## monoclinic zirconium oxide, Nb_Zr-Ga_Zr, charge +1, spin 1/2, about C1 symmetry, nucleus: Zr with 7 O at 2.04 to 2.27 Å, 2.27 Å from the atom with the most spin
HSE06 results
remark: a lower, rearranged state exists; the isotropic part is numerically unsure by about 3 MHz; the isotropic part lacks core polarization
isotropic ⁹¹Zr hyperfine coupling a: 9.53 MHz

## HfZrO4 (HZO) in Pc, Y_Zr-N_O, polar orthorhombic phase, Hf and Zr in alternate (001) planes, charge +3, spin 1/2, on the O site with 1 Hf and 2 Zr at a mean 2.11 Å, about C1 symmetry, nucleus: Zr with 7 O at 2.07 to 2.36 Å, 3.2 Å from the atom with the most spin
r2SCAN on HSE06 geometries results
remark: the isotropic part is numerically unsure by about 3 MHz; the isotropic part lacks core polarization; in a test radical the isotropic part was over 25% off the all-electron value
isotropic ⁹¹Zr hyperfine coupling a: -14.6 MHz